Relaxed structures from a DFT study of these cases:
- H2 adsorbed on amorphous MoO3 with 4.1 OH per nm² (a model of molybdenum's native oxide), carrying the product of Ru(dmbd)(CO)3 → Ru(dmbd)(CO)2* + CO
- the reaction Ru(dmbd)(CO)2* + H2 → RuH(dmbd)(CO)2* + H* (with that H on an atom that held the fragment) on amorphous MoO3 with 4.1 OH per nm² (a model of molybdenum's native oxide), carrying the product of Ru(dmbd)(CO)3 → Ru(dmbd)(CO)2* + CO
- the reaction Ru(dmbd)(CO)2* + H2 → RuH(CO)2(dmbd·H)* on amorphous MoO3 with 4.1 OH per nm² (a model of molybdenum's native oxide), carrying the product of Ru(dmbd)(CO)3 → Ru(dmbd)(CO)2* + CO
- the reaction Ru(dmbd)(CO)2* + H2 → Ru(dmbd)(CO)(H2)* + CO on amorphous MoO3 with 4.1 OH per nm² (a model of molybdenum's native oxide), carrying the product of Ru(dmbd)(CO)3 → Ru(dmbd)(CO)2* + CO
- the reaction Ru(dmbd)(CO)2* + H2 → Ru(dmbd)(CO)2(H2) (which leaves the surface) on amorphous MoO3 with 4.1 OH per nm² (a model of molybdenum's native oxide), carrying the product of Ru(dmbd)(CO)3 → Ru(dmbd)(CO)2* + CO

They can include metastable forms and reference structures, such as a clean host or a free molecule. Learned potentials proposed many of the starting structures, and made any amorphous part.

A slab (C7H18Mo24O76Ru), relaxed in r2SCAN+rVV10 with the first 43 atoms held:
126
Lattice="13 0 0 -6.5 11.2583 0 0 0 30" pbc="T T F"
O -2.151 4.494 6
O -0.95 9.185 7.229
O 8.567 1.091 7.396
Mo -2.117 4.834 7.626
O -1.539 6.527 7.747
O 6.435 5.624 7.984
O 9.152 5.327 8.115
O -0.499 4.087 8.322
O 10.257 3.019 8.43
O 5.813 8.746 8.506
O 2.169 2.164 8.592
O 3.189 4.625 8.637
Mo -1.074 8.255 8.609
O 0.763 7.199 8.722
Mo 8.963 1.84 8.828
O 2.924 8.847 8.979
O 7.749 3.328 9.081
Mo 7.602 5.463 9.164
O -2.623 8.65 9.317
O 4.824 2.537 9.488
Mo 2.947 3.269 9.6
O 0.022 9.267 9.84
O 9.829 0.616 9.915
O -0.38 1.605 9.937
O 7.693 7.056 9.885
Mo 1.635 8.255 9.87
Mo -0.291 3.282 9.985
O -5.095 9.765 10.029
O 7.378 1.193 10.089
Mo 6.277 8.704 10.109
O -2.503 11.09 10.23
Mo 6.331 2.698 10.397
O 1.331 3.843 10.587
O 6.424 4.612 10.554
O -1.199 6.78 10.633
O 5.244 7.024 10.683
O 5.21 9.742 10.908
Mo -3.538 9.984 10.949
O 9.081 5.018 10.977
O -1.529 3.874 11.064
O 2.178 7.141 11.236
O 3.85 4.557 11.278
O 2.118 9.838 11.312
O 3.059 2.052 11.458
Mo 9.035 0.25 11.625
O 9.097 2.445 11.671
Mo 4.907 5.765 11.889
O -2.721 8.579 11.973
O 5.97 2.439 12.053
Mo 9.698 4.027 12.252
Mo -1.512 7.23 12.259
O 7.039 8.304 12.414
O -4.081 10.897 12.351
O 10.333 0.192 12.671
O 7.562 0.536 12.842
O 0.158 7.731 12.769
O -2.143 5.74 12.935
O 0.881 2.016 13.011
Mo 2.797 1.693 13.142
O 6.109 5.146 13.097
O 3.907 6.684 13.083
Mo 1.961 7.089 13.215
O 11.112 3.071 13.46
O 4.553 0.711 13.612
O 8.615 4.343 13.608
O 3.345 3.102 13.878
O 1.502 5.619 13.9
Mo 6.294 1.131 14.001
Mo -0.503 2.252 14.211
Mo 7.048 8.382 14.153
O -1.879 8.011 14.426
O 2.213 8.241 14.462
O 6.572 2.801 14.637
Mo 6.92 4.685 14.818
O 7.269 6.715 14.839
O -4.538 9.214 14.754
O 5.625 9.196 14.822
O 12.01 0.718 14.89
H -2.237 10.691 14.913
O 2.2 0.803 14.964
H 2.867 9.572 15.067
O 6.601 0.176 15.344
O 0.064 3.25 15.47
O 3.315 10.37 15.463
H -0.788 4.692 15.79
O 5.532 5.012 15.83
O -2.443 10.342 15.805
H 8.564 6.824 15.902
O -1.489 5.351 16.002
H 3.866 6.98 15.98
Mo -2.421 8.342 16.03
O 8.116 4.608 16.233
H 4.485 7.453 16.231
H 2.061 4.138 16.343
O -3.556 6.802 16.354
Mo 4.889 10.533 16.365
Mo -4.357 11.007 16.416
O 10.315 2.952 16.498
H 1.236 5.976 16.702
O -6.096 10.687 16.652
Mo 9.97 4.618 16.774
H 3.172 2.874 16.875
O -1.115 8.093 17.035
H 10.753 1.611 17.068
C 2.488 3.647 17.216
Ru 4.667 5.958 17.283
O -3.817 9.229 17.338
O 10.994 0.694 17.425
H 1.48 7.516 17.536
O 4.834 9.309 17.509
O 2.557 0.741 17.699
H 1.668 3.151 17.744
C 1.453 6.435 17.665
H -4.491 8.686 17.772
C 6.215 6.797 17.964
C 3.189 4.599 18.122
H 4.955 3.381 18.338
C 2.722 5.938 18.29
H 0.612 6.211 18.329
O 10.033 4.843 18.438
O 7.084 7.352 18.481
C 4.505 4.32 18.643
H 3.343 7.897 18.916
C 3.599 6.847 18.963
H 4.767 4.624 19.65
H 4.115 6.552 19.869

A slab (C8H18Mo24O77Ru, net moment 2 μB), relaxed in r2SCAN+rVV10 with the first 43 atoms held:
128
Lattice="13 0 0 -6.5 11.2583 0 0 0 30" pbc="T T F"
O -2.151 4.494 6
O -0.95 9.185 7.229
O 8.567 1.091 7.396
Mo -2.117 4.834 7.626
O -1.539 6.527 7.747
O 6.435 5.624 7.984
O 9.152 5.327 8.115
O -0.499 4.087 8.322
O 10.257 3.019 8.43
O 5.813 8.746 8.506
O 2.169 2.164 8.592
O 3.189 4.625 8.637
Mo -1.074 8.255 8.609
O 0.763 7.199 8.722
Mo 8.963 1.84 8.828
O 2.924 8.847 8.979
O 7.749 3.328 9.081
Mo 7.602 5.463 9.164
O -2.623 8.65 9.317
O 4.824 2.537 9.488
Mo 2.947 3.269 9.6
O 0.022 9.267 9.84
O 9.829 0.616 9.915
O -0.38 1.605 9.937
O 7.693 7.056 9.885
Mo 1.635 8.255 9.87
Mo -0.291 3.282 9.985
O -5.095 9.765 10.029
O 7.378 1.193 10.089
Mo 6.277 8.704 10.109
O -2.503 11.09 10.23
Mo 6.331 2.698 10.397
O 1.331 3.843 10.587
O 6.424 4.612 10.554
O -1.199 6.78 10.633
O 5.244 7.024 10.683
O 5.21 9.742 10.908
Mo -3.538 9.984 10.949
O 9.081 5.018 10.977
O -1.529 3.874 11.064
O 2.178 7.141 11.236
O 3.85 4.557 11.278
O 2.118 9.838 11.312
O 3.037 2.023 11.411
Mo 9.031 0.252 11.631
O 9.096 2.454 11.709
Mo 4.921 5.753 11.885
O 5.965 2.434 12.049
O -2.706 8.59 11.977
Mo 9.699 4.038 12.268
Mo -1.489 7.261 12.253
O -4.09 10.887 12.35
O 7.103 8.259 12.433
O 10.336 0.195 12.67
O 7.566 0.523 12.834
O 0.16 7.798 12.76
O 0.844 1.993 12.978
O -2.102 5.764 12.968
Mo 2.781 1.696 13.099
O 6.129 5.18 13.088
O 3.875 6.641 13.11
Mo 1.956 7.046 13.189
O 11.146 3.147 13.509
O 4.508 0.766 13.627
O 8.625 4.393 13.634
O 1.383 5.547 13.719
O 3.289 3.145 13.79
Mo 6.295 1.12 14.005
Mo -0.503 2.219 14.224
Mo 7.043 8.383 14.168
O -1.928 8.06 14.458
O 2.174 8.094 14.543
O 6.649 2.731 14.639
H -1.705 5.355 14.669
O 5.607 9.254 14.731
Mo 6.894 4.712 14.84
O -4.538 9.173 14.831
O 11.942 0.669 14.859
O 2.13 0.816 14.894
H -2.274 10.813 14.93
O 7.084 6.761 14.982
H 2.808 9.481 15.073
O 6.552 0.099 15.319
O 3.251 10.293 15.449
O 0.161 3.09 15.51
H 2.024 4.638 15.497
O -1.659 5.333 15.648
H 3.829 6.699 15.68
O -2.503 10.457 15.817
O 5.411 4.698 15.858
H 3.476 3.667 16.045
H 8.491 6.928 16.034
H 4.496 7.113 15.973
Mo -2.499 8.447 16.043
C 2.68 4.349 16.305
O 8.176 4.606 16.298
Mo 4.851 10.505 16.29
O 10.319 2.829 16.428
Mo -4.393 11.16 16.429
O -3.633 6.967 16.477
Mo 9.99 4.523 16.645
O -6.113 10.77 16.658
H 10.679 1.568 17.018
H 0.429 5.457 16.974
O -1.204 8.171 17.067
Ru 4.246 5.832 17.18
O 10.918 0.62 17.378
O 4.909 9.19 17.361
O -3.823 9.45 17.438
H 4.769 3.335 17.544
O 2.473 1.064 17.594
C 2.275 4.58 17.606
C 5.889 6.584 17.825
H -4.531 8.915 17.813
C 0.901 5.091 17.884
H 0.304 4.238 18.226
C 3.269 7.095 18.199
O -2.7 4.837 18.273
O 6.856 6.992 18.254
C 4.547 3.974 18.388
C 3.25 4.403 18.686
H 0.849 5.856 18.657
O 2.693 7.868 18.802
H 5.275 3.968 19.189
C 2.867 4.706 20.098
H 2.233 5.583 20.206
H 2.291 3.849 20.462
H 3.746 4.811 20.731

A slab (C8H18Mo24O77Ru), relaxed in r2SCAN+rVV10 with the first 43 atoms held:
128
Lattice="13 0 0 -6.5 11.2583 0 0 0 30" pbc="T T F"
O -2.151 4.494 6
O -0.95 9.185 7.229
O 8.567 1.091 7.396
Mo -2.117 4.834 7.626
O -1.539 6.527 7.747
O 6.435 5.624 7.984
O 9.152 5.327 8.115
O -0.499 4.087 8.322
O 10.257 3.019 8.43
O 5.813 8.746 8.506
O 2.169 2.164 8.592
O 3.189 4.625 8.637
Mo -1.074 8.255 8.609
O 0.763 7.199 8.722
Mo 8.963 1.84 8.828
O 2.924 8.847 8.979
O 7.749 3.328 9.081
Mo 7.602 5.463 9.164
O -2.623 8.65 9.317
O 4.824 2.537 9.488
Mo 2.947 3.269 9.6
O 0.022 9.267 9.84
O 9.829 0.616 9.915
O -0.38 1.605 9.937
O 7.693 7.056 9.885
Mo 1.635 8.255 9.87
Mo -0.291 3.282 9.985
O -5.095 9.765 10.029
O 7.378 1.193 10.089
Mo 6.277 8.704 10.109
O -2.503 11.09 10.23
Mo 6.331 2.698 10.397
O 1.331 3.843 10.587
O 6.424 4.612 10.554
O -1.199 6.78 10.633
O 5.244 7.024 10.683
O 5.21 9.742 10.908
Mo -3.538 9.984 10.949
O 9.081 5.018 10.977
O -1.529 3.874 11.064
O 2.178 7.141 11.236
O 3.85 4.557 11.278
O 2.118 9.838 11.312
O 3.042 2.024 11.422
Mo 9.057 0.261 11.645
O 9.117 2.421 11.735
Mo 4.904 5.767 11.891
O 5.962 2.425 12.049
O -2.734 8.575 11.98
Mo 9.727 4.051 12.249
Mo -1.513 7.24 12.255
O -4.083 10.89 12.358
O 7.099 8.324 12.474
O 10.335 0.163 12.718
O 7.556 0.499 12.841
O 0.147 7.781 12.761
O 0.864 1.957 13.036
O -2.142 5.757 12.954
Mo 2.81 1.686 13.105
O 6.106 5.173 13.087
O 3.893 6.703 13.084
Mo 1.971 7.208 13.193
O 11.142 3.084 13.542
O 4.515 0.754 13.632
O 8.574 4.378 13.631
O 3.292 3.146 13.801
Mo 6.312 1.117 14
O 1.517 5.805 14.022
Mo 7.096 8.397 14.208
Mo -0.477 2.248 14.269
O 2.271 8.472 14.321
O -1.891 8.028 14.459
O 6.695 2.735 14.614
Mo 7.005 4.701 14.777
O 7.215 6.735 14.936
O -4.467 9.171 14.859
O 5.697 9.271 14.865
H -2.214 10.769 14.921
O 12.016 0.747 15.033
O 2.204 0.827 14.966
H 2.952 9.659 15.073
O 6.568 0.123 15.338
H 3.872 6.093 15.303
O 0.163 3.279 15.477
H 3.265 4.196 15.599
H -0.867 4.678 15.744
O 3.394 10.312 15.692
O 5.547 4.745 15.824
O -2.421 10.413 15.814
H 8.575 6.86 15.969
Mo -2.439 8.396 16.047
O -1.536 5.32 16.069
H 4.121 7.724 16.101
C 3.688 6.737 16.15
O 8.223 4.536 16.3
O -3.58 6.911 16.478
Mo 5.016 10.503 16.483
Mo -4.264 11.139 16.467
C 2.891 4.081 16.608
O -5.985 10.758 16.747
O 10.439 2.9 16.856
H 2.674 3.064 16.915
Mo 9.965 4.564 16.927
C 2.667 6.498 17.058
O -1.13 8.139 17.063
H 10.849 1.552 17.316
C 2.244 5.116 17.291
H 1.083 7.817 17.395
O 5.083 9.176 17.541
O -3.718 9.406 17.46
O 11.102 0.599 17.61
Ru 4.566 5.188 17.582
O 2.64 1.015 17.652
H 5.791 6.504 17.675
H 2.669 8.517 17.748
H 0.234 5.136 17.819
C 2.067 7.615 17.836
H -4.432 8.892 17.849
H 6.199 5.846 17.98
C 5.341 3.506 18.152
C 1.177 4.82 18.284
O 5.776 2.495 18.407
H 1.111 3.752 18.485
O 9.946 4.981 18.566
H 1.897 7.382 18.886
H 1.264 5.377 19.215
C 4.007 5.575 19.327
O 3.726 5.822 20.405

A slab (C8H18Mo24O77Ru, net moment 2 μB), relaxed in r2SCAN+rVV10 with the first 43 atoms held:
128
Lattice="13 0 0 -6.5 11.2583 0 0 0 30" pbc="T T F"
O -2.151 4.494 6
O -0.95 9.185 7.229
O 8.567 1.091 7.396
Mo -2.117 4.834 7.626
O -1.539 6.527 7.747
O 6.435 5.624 7.984
O 9.152 5.327 8.115
O -0.499 4.087 8.322
O 10.257 3.019 8.43
O 5.813 8.746 8.506
O 2.169 2.164 8.592
O 3.189 4.625 8.637
Mo -1.074 8.255 8.609
O 0.763 7.199 8.722
Mo 8.963 1.84 8.828
O 2.924 8.847 8.979
O 7.749 3.328 9.081
Mo 7.602 5.463 9.164
O -2.623 8.65 9.317
O 4.824 2.537 9.488
Mo 2.947 3.269 9.6
O 0.022 9.267 9.84
O 9.829 0.616 9.915
O -0.38 1.605 9.937
O 7.693 7.056 9.885
Mo 1.635 8.255 9.87
Mo -0.291 3.282 9.985
O -5.095 9.765 10.029
O 7.378 1.193 10.089
Mo 6.277 8.704 10.109
O -2.503 11.09 10.23
Mo 6.331 2.698 10.397
O 1.331 3.843 10.587
O 6.424 4.612 10.554
O -1.199 6.78 10.633
O 5.244 7.024 10.683
O 5.21 9.742 10.908
Mo -3.538 9.984 10.949
O 9.081 5.018 10.977
O -1.529 3.874 11.064
O 2.178 7.141 11.236
O 3.85 4.557 11.278
O 2.118 9.838 11.312
O 3.042 2.031 11.429
Mo 9.052 0.25 11.639
O 9.116 2.442 11.722
Mo 4.906 5.767 11.893
O 5.963 2.427 12.048
O -2.737 8.571 11.977
Mo 9.703 4.05 12.267
Mo -1.512 7.239 12.254
O -4.084 10.889 12.356
O 7.071 8.288 12.496
O 10.336 0.171 12.707
O 7.567 0.509 12.822
O 0.146 7.791 12.751
O -2.122 5.747 12.947
O 0.856 1.963 13.032
Mo 2.802 1.694 13.113
O 6.1 5.18 13.101
O 3.886 6.707 13.079
Mo 1.973 7.218 13.194
O 11.13 3.086 13.531
O 4.513 0.768 13.633
O 8.595 4.399 13.613
O 3.27 3.154 13.816
Mo 6.314 1.114 13.996
O 1.505 5.826 14.035
Mo 7.057 8.391 14.229
Mo -0.483 2.264 14.266
O 2.265 8.497 14.305
O -1.902 8.022 14.451
O 6.706 2.717 14.612
Mo 6.94 4.7 14.822
O -4.487 9.14 14.87
O 5.673 9.316 14.854
H -2.227 10.766 14.91
O 2.19 0.819 14.956
O 12.011 0.771 15.04
O 7.104 6.75 15.005
H 2.938 9.692 15.073
O 6.575 0.095 15.313
H 3.86 6.052 15.29
O 0.158 3.306 15.463
H 3.223 4.18 15.677
H -0.872 4.704 15.741
O 3.374 10.346 15.692
O -2.436 10.408 15.801
O 5.467 4.636 15.861
H 8.531 6.868 16.001
H 4.131 7.718 16.004
Mo -2.463 8.393 16.035
O -1.551 5.34 16.057
C 3.688 6.739 16.106
O 8.212 4.547 16.29
O -3.605 6.911 16.473
Mo 5.003 10.519 16.481
Mo -4.275 11.141 16.466
C 2.837 4.12 16.686
O 10.434 2.911 16.834
O -5.996 10.766 16.75
Mo 9.956 4.573 16.914
H 2.606 3.123 17.041
C 2.658 6.561 17.019
O -1.159 8.138 17.057
H 10.846 1.566 17.313
C 2.215 5.198 17.319
H 1.085 7.908 17.279
O 5.064 9.187 17.531
O -3.727 9.413 17.459
O 11.095 0.615 17.612
O 2.634 1.021 17.643
Ru 4.536 5.262 17.606
H 5.785 6.542 17.587
H 2.673 8.611 17.611
C 2.064 7.72 17.737
H 0.205 5.293 17.861
H 6.177 5.899 17.948
H -4.44 8.905 17.859
C 5.284 3.601 18.271
C 1.144 4.97 18.33
O 5.703 2.6 18.585
H 1.053 3.914 18.574
O 9.94 4.98 18.555
H 1.883 7.541 18.795
H 1.255 5.559 19.239
C 4.001 5.778 19.33
O 3.739 6.108 20.39

A slab (C8H16Mo24O77Ru), relaxed in r2SCAN+rVV10 with the first 43 atoms held:
126
Lattice="13 0 0 -6.5 11.2583 0 0 0 30" pbc="T T F"
O -2.151 4.494 6
O -0.95 9.185 7.229
O 8.567 1.091 7.396
Mo -2.117 4.834 7.626
O -1.539 6.527 7.747
O 6.435 5.624 7.984
O 9.152 5.327 8.115
O -0.499 4.087 8.322
O 10.257 3.019 8.43
O 5.813 8.746 8.506
O 2.169 2.164 8.592
O 3.189 4.625 8.637
Mo -1.074 8.255 8.609
O 0.763 7.199 8.722
Mo 8.963 1.84 8.828
O 2.924 8.847 8.979
O 7.749 3.328 9.081
Mo 7.602 5.463 9.164
O -2.623 8.65 9.317
O 4.824 2.537 9.488
Mo 2.947 3.269 9.6
O 0.022 9.267 9.84
O 9.829 0.616 9.915
O -0.38 1.605 9.937
O 7.693 7.056 9.885
Mo 1.635 8.255 9.87
Mo -0.291 3.282 9.985
O -5.095 9.765 10.029
O 7.378 1.193 10.089
Mo 6.277 8.704 10.109
O -2.503 11.09 10.23
Mo 6.331 2.698 10.397
O 1.331 3.843 10.587
O 6.424 4.612 10.554
O -1.199 6.78 10.633
O 5.244 7.024 10.683
O 5.21 9.742 10.908
Mo -3.538 9.984 10.949
O 9.081 5.018 10.977
O -1.529 3.874 11.064
O 2.178 7.141 11.236
O 3.85 4.557 11.278
O 2.118 9.838 11.312
O 3.041 2.032 11.417
Mo 9.024 0.246 11.623
O 9.089 2.464 11.704
Mo 4.911 5.759 11.887
O -2.691 8.597 11.98
O 5.981 2.441 12.053
Mo 9.691 4.037 12.272
Mo -1.491 7.252 12.256
O -4.081 10.897 12.348
O 7.141 8.299 12.381
O 10.336 0.2 12.651
O 7.572 0.529 12.849
O 0.159 7.768 12.766
O 0.865 2.019 12.997
O -2.109 5.747 12.958
Mo 2.784 1.705 13.109
O 6.126 5.159 13.07
O 3.887 6.649 13.104
Mo 1.96 7.023 13.209
O 11.127 3.134 13.494
O 4.55 0.757 13.606
O 8.617 4.402 13.634
O 3.341 3.134 13.803
O 1.405 5.525 13.75
Mo 6.3 1.152 14.001
Mo 7.093 8.379 14.121
Mo -0.52 2.201 14.219
O -1.931 8.014 14.467
O 2.149 8.081 14.547
O 6.592 2.787 14.659
H -1.695 5.308 14.674
O 5.653 9.2 14.709
O 11.95 0.632 14.804
O -4.515 9.201 14.785
O 2.186 0.813 14.893
Mo 6.846 4.749 14.855
O 7.246 6.721 14.872
H -2.234 10.75 14.935
H 2.82 9.423 15.1
O 6.554 0.148 15.325
O 3.282 10.251 15.413
O 0.1 3.042 15.541
H 2.019 4.469 15.66
O -1.672 5.292 15.652
O 5.428 4.935 15.81
O -2.467 10.411 15.824
H 8.513 6.898 16.035
Mo -2.475 8.397 16.064
H 3.421 3.441 16.224
O 8.136 4.581 16.275
Mo 4.87 10.462 16.274
O 10.261 2.785 16.357
Mo -4.368 11.124 16.413
C 2.669 4.177 16.472
O -3.622 6.928 16.502
Mo 9.964 4.474 16.623
O -6.094 10.752 16.614
H 10.673 1.512 16.983
H 0.449 5.362 17.132
O -1.172 8.118 17.071
O 4.933 9.171 17.35
O 10.938 0.589 17.355
Ru 4.185 5.642 17.352
O -3.823 9.399 17.411
O 2.493 0.997 17.604
H 4.676 3.082 17.738
C 2.263 4.42 17.775
H -4.522 8.868 17.809
C 0.89 4.95 18.039
C 3.111 7.066 17.969
C 5.703 6.517 18.068
H 0.268 4.099 18.336
O -2.723 4.738 18.255
O 2.455 7.892 18.408
O 6.647 6.993 18.504
C 4.507 3.766 18.56
H 0.84 5.688 18.836
C 3.231 4.264 18.858
H 5.251 3.75 19.346
C 2.871 4.642 20.261
H 2.331 5.585 20.326
H 2.223 3.865 20.677
H 3.763 4.704 20.883

A slab (H6Mo24O75), relaxed in r2SCAN+rVV10 with the first 43 atoms held:
105
Lattice="13 0 0 -6.5 11.2583 0 0 0 30" pbc="T T F"
O -2.151 4.494 6
O -0.95 9.185 7.229
O 8.567 1.091 7.396
Mo -2.117 4.834 7.626
O -1.539 6.527 7.747
O 6.435 5.624 7.984
O 9.152 5.327 8.115
O -0.499 4.087 8.322
O 10.257 3.019 8.43
O 5.813 8.746 8.506
O 2.169 2.164 8.592
O 3.189 4.625 8.637
Mo -1.074 8.255 8.609
O 0.763 7.199 8.722
Mo 8.963 1.84 8.828
O 2.924 8.847 8.979
O 7.749 3.328 9.081
Mo 7.602 5.463 9.164
O -2.623 8.65 9.317
O 4.824 2.537 9.488
Mo 2.947 3.269 9.6
O 0.022 9.267 9.84
O 9.829 0.616 9.915
O -0.38 1.605 9.937
O 7.693 7.056 9.885
Mo 1.635 8.255 9.87
Mo -0.291 3.282 9.985
O -5.095 9.765 10.029
O 7.378 1.193 10.089
Mo 6.277 8.704 10.109
O -2.503 11.09 10.23
Mo 6.331 2.698 10.397
O 1.331 3.843 10.587
O 6.424 4.612 10.554
O -1.199 6.78 10.633
O 5.244 7.024 10.683
O 5.21 9.742 10.908
Mo -3.538 9.984 10.949
O 9.081 5.018 10.977
O -1.529 3.874 11.064
O 2.178 7.141 11.236
O 3.85 4.557 11.278
O 2.118 9.838 11.312
O 3.048 2.049 11.434
Mo 9.012 0.252 11.619
O 9.056 2.458 11.727
Mo 4.916 5.755 11.881
O -2.7 8.597 11.976
O 5.97 2.444 12.053
Mo 9.678 4.038 12.285
Mo -1.491 7.254 12.255
O -4.088 10.899 12.343
O 7.095 8.255 12.357
O 10.315 0.206 12.654
O 7.523 0.497 12.843
O 0.162 7.766 12.769
O 0.859 2.053 12.98
O -2.096 5.754 12.957
Mo 2.744 1.705 13.12
O 6.129 5.111 13.089
O 3.916 6.654 13.079
Mo 1.956 7.032 13.211
O 11.126 3.164 13.498
O 4.565 0.723 13.596
O 8.657 4.43 13.653
O 1.44 5.536 13.776
O 3.339 3.092 13.86
Mo 6.277 1.158 13.984
Mo 7.02 8.373 14.093
Mo -0.517 2.243 14.227
O -1.934 8.006 14.447
O 2.173 8.107 14.524
O 6.575 2.852 14.612
O 5.61 9.264 14.63
H -1.651 5.286 14.701
O 11.926 0.688 14.82
O -4.557 9.134 14.755
O 2.147 0.76 14.858
Mo 6.695 4.737 14.914
O 7.084 6.714 14.861
H -2.273 10.709 14.918
H 2.797 9.469 15.067
O 6.566 0.23 15.347
O 3.249 10.318 15.334
O 0.096 3.094 15.536
O 5.262 4.901 15.735
O -1.676 5.308 15.678
O -2.504 10.369 15.805
H 8.398 6.9 15.975
Mo -2.534 8.363 16.029
O 7.939 4.632 16.249
Mo 4.816 10.48 16.248
O 10.064 2.879 16.32
O -3.711 6.857 16.384
Mo -4.42 11.088 16.396
Mo 9.879 4.573 16.576
O -6.152 10.729 16.591
H 10.576 1.482 17.009
O -1.268 8.06 17.065
O 4.843 9.148 17.259
O 10.857 0.588 17.362
O -3.88 9.348 17.368
O 2.436 0.95 17.579
H -4.556 8.856 17.847
O 10.18 4.809 18.202
